Compound, System, Theory, Remark, s-orbital spin population in the atom's PAW sphere [electrons], p-orbital spin population in the atom's PAW sphere [electrons], Spin-up minus spin-down d occupation in the atom's PAW sphere [electrons]
amorphous InGaZnO4 of low density (5.24 g/cm³), "In atom (neighbours O at 2.04, 2.11, 2.13, 2.27 and 2.35 Å; nearest metal Zn at 2.83 Å; 4.79 Å from the defect) at an O vacancy (charge +1; the missing O was bonded to 2 Ga and 2 Zn; nearest metals Ga at 1.7 Å, Zn at 2.1 Å, Zn at 2.3 Å, Ga at 2.6 Å and Zn at 3.5 Å)", LAK on r2SCAN geometries, a learned potential made the glass; the structure isn't a minimum in HSE06; this form is never the stable one in HSE06, 0.003, 0.001, 0.000